| formula | space group | theory | lowest zone-centre optic mode frequency (negative when imaginary) [cm-1] |
|---|---|---|---|
| InAl2P2As | No. 119 | SCAN | 32.90 |